Simulation summary

r2SCAN+rVV10 with HSE06 band edges predicts that C2/m As2Te3(100) on Pm-3m SrTiO3(100) has a valence-band edge of the film above that of the substrate of 1.85 eV and a conduction-band edge of the film above that of the substrate of -0.820 eV.